| Formula | Space group | Functional | Volume [Å³/atom] |
|---|---|---|---|
| C$_{10}$H$_{10}$O$_4$Te$_2$ | No. 2 | rVV10 | 11.3 |
| MgAu2CoC | P4/mmm | DFT-HSE06 | 14.7 |